Calculated properties

With PBEsol, we obtain for the (0001) face of hexagonal close-packed ruthenium (thickness t = 10.6 Å) a density of states within about 0.2 eV of the Fermi level of 1.137 states/eV per atom.